Crystal & Space group & Case & measured & Method & Remark & Ionization potential [eV] \\
\hline
monoclinic zirconia(001) & - & 5.2 Å thick & - & HSE06@PBE & - & 8.3 \\
zinc-blende aluminum phosphide(110) & F$\bar{4}$3m & 7.7 Å thick & - & HSE06@PBE & - & 6.3 \\
wurtzite indium phosphide(11$\bar{2}$0) & P6$_3$mc & 8.4 Å thick & InP (F-43m): ionisation energy 5.7 eV (sum of gap and electron affinity) & HSE06@PBE & - & 5.8 \\
scotlandite (lead sulfite) & - & (010) face, 10.6 Å thick & - & SCAN & - & 6.5 \\
BaAg$_2$TiS$_4$(010) & I222 & 7.0 Å thick & - & LDA & - & 5.9 \\
AlGa5As6 & Cm & (010) surface, 6.1 Å film & - & HSE06@PBE & - & 5.5 \\
PbPTe3 & - & Se substituting for P in a sheet, 1 in 6 & - & r2SCAN & - & 4.7 \\
Mo$_3$S$_5$Se & Cm & freestanding sheet, 1 ML & - & PBE+D3(BJ) & doubtful & 5.9 \\
vacancy-ordered double perovskite potassium hexabromoplatinate(IV) & Fm$\bar{3}$m & (111) face, 6.1 Å thick & - & r2SCAN+rVV10 & - & 6.6 \\
ordered In$_{0.5}$Al$_{0.5}$N(11$\bar{2}$0) & P3m1 & 10.0 Å thick & - & r2SCAN & - & 5.4 \\
HfZrSe4 & - & sheet & - & PBEsol & - & 5.5 \\
ordered Hf$_{0.25}$Zr$_{0.25}$Ti$_{0.5}$O$_2$(100) & I$\bar{4}$m2 & 3.4 Å thick & - & PBEsol & - & 7.1 \\
BiSbSe$_2$Te & R3m & freestanding sheet, 1 ML & - & rVV10 & - & 5.8 \\
tungsten diselenide & - & freestanding sheet & - & PBEsol & - & 5.1 \\
ordered Sn$_{0.25}$Si$_{0.25}$Ge$_{0.5}$(110) & I$\bar{4}$2d & hydrogen-terminated film, 8.4 Å thick & - & RPBE & - & 4.4 \\
3R-MoTe2 & R3m & sheet, 3 layers & MoTe2 (P63/mmc): ionisation energy 4.9 eV ((0001) face, photoemission) & LDA & doubtful & 5.0 \\
antifluorite Na2S & Fm-3m & (111) surface, 15.1 Å film & - & HSE03 & - & 4.6 \\
tetragonal hafnium oxide(100) & - & 3.5 Å thick & - & HSE06@PBE & - & 7.3 \\
alpha-quartz silica(0001) & P3$_2$21 & 11.0 Å thick & SiO2 (amorphous): ionisation energy 9.4 eV & HSE06@PBE & - & 9.8 \\
fluorite cadmium fluoride(111) & Fm$\bar{3}$m & 15.9 Å thick & CdF2 (Fm-3m): ionisation energy 11.7 eV (photoemission threshold, UPS) & PBE & - & 8.3 \\
titanium dioxide & - & (100) thin film, thickness ≈ 9 Å, S substituted for the outermost O & - & RPBE & - & 6.2 \\
ordered Mg$_{0.5}$Cd$_{0.5}$S$_{0.5}$Se$_{0.5}$(11$\bar{2}$0) & P3m1 & 16.7 Å thick & - & PBEsol & - & 6.2 \\
ordered Hf$_{0.5}$Zr$_{0.5}$O$_2$(100) & I$\bar{4}$m2 & 6.0 Å thick & - & PBE & - & 6.4 \\
alpha-molybdenum trioxide & - & freestanding sheet, 2-layer & MoO3 (Pnma): ionisation energy 9.5 eV & rev-vdW-DF2 & - & 8.7 \\